Simulation summary

r2SCAN+rVV10 with HSE06 band edges gives a hexagonal ZrB2(0001)/GaSe(0001) [P63/mmc] stack (remark: this method failed a lab check: a barrier's change between two metals on one substrate) an electron barrier of 1.00 eV and a hole barrier of 0.793 eV.

r2SCAN+rVV10 with HSE06 band edges predicts that Fm-3m PtIn2(111) on Fd-3m Si(111) (remark: this method failed a lab check: a barrier's change between two metals on one substrate) has an electron barrier of 0.788 eV and a hole barrier of 0.328 eV.

r2SCAN+rVV10 with HSE06 band edges gives Fm-3m Al(100) on I-43m Ca4Al6O13(100) (remark: this method failed a lab check: a barrier's change between two metals on one substrate) an electron barrier of 1.90 eV and a hole barrier of 3.70 eV.

r2SCAN with HSE06 band edges gives YSi on CdSe(0001) (remark: this method failed a lab check: a barrier's change between two contacts on one III–V crystal; this method failed a lab check: a barrier's change between two nitrides or other such compounds on Si or Ge) an electron barrier of -1.03 eV and a hole barrier of 2.44 eV.

r2SCAN+rVV10 with HSE06 band edges predicts that a tetragonal TaMoN(001)/cubic FeSi(100) stack (remark: this method failed a lab check: a barrier's change between two metals on one substrate) has an electron barrier of 0.802 eV and a hole barrier of 0.653 eV.

r2SCAN+rVV10 with HSE06 band edges predicts that a hexagonal NbSe2(0001)/monoclinic Bi2O3(010) stack (remark: this method failed a lab check: a barrier's change between two metals on one substrate) has an electron barrier of 2.45 eV and a hole barrier of 0.612 eV.

r2SCAN+rVV10 with HSE06 band edges gives a tetragonal La2BiO2(101)/cubic HfO2(111) stack (remark: this method failed a lab check: a barrier's change between two metals on one substrate) an electron barrier of 0.490 eV and a hole barrier of 4.94 eV.

r2SCAN+rVV10 with HSE06 band edges predicts that a cubic HfRu(100)/orthorhombic Cu2CdSiSe4(010) stack (remark: this method failed a lab check: a barrier's change between two metals on one substrate) has an electron barrier of 0.605 eV and a hole barrier of 0.969 eV.

r2SCAN+rVV10 with HSE06 band edges predicts that monolayer MoSe2 on WSi2(110) (remark: this method failed a lab check: a barrier's change between two contacts, against spectra) has an electron barrier of 0.617 eV and a hole barrier of 1.19 eV.

r2SCAN+rVV10 with HSE06 band edges gives a trigonal Ta2N(0001)/rhombohedral MoS2(0001) stack (remark: this method failed a lab check: a barrier's change between two metals on one substrate) an electron barrier of 0.608 eV and a hole barrier of 0.802 eV.

r2SCAN with HSE06 band edges predicts that TaN on ZnS(001) (remark: this method failed a lab check: a barrier's change between two contacts on one III–V crystal; this method failed a lab check: a barrier's change between two nitrides or other such compounds on Si or Ge) has an electron barrier of 1.46 eV and a hole barrier of 1.90 eV.

r2SCAN+rVV10 with HSE06 band edges gives Fm-3m Au(111) on Pbcm PbO(100) (remark: this method failed a lab check: a barrier's change between two metals on one substrate) an electron barrier of 1.23 eV and a hole barrier of 1.67 eV.